Computed values

methylated amorphous SiO2 (a model of SiOCH), with 2.8 Si-CH3 and 1.4 OH per nm², reaction O-H* + B2H6 → O-BH2* + BH3* + H2 (with further changes of bonds), 1.45 nm² cell, gas at 10 Pa
functional: transition-state theory on HSE06-D3(BJ)//r2SCAN+rVV10
remark: not checked against measurements; one patch of a glass that a learned potential made; other bonds change too; the slab may have a lower form
Arrhenius activation energy of desorption of the gaseous product (250 °C): 0.26 eV
log10 of the rate constant of desorption of the gaseous product in s⁻¹ (250 °C): 10.3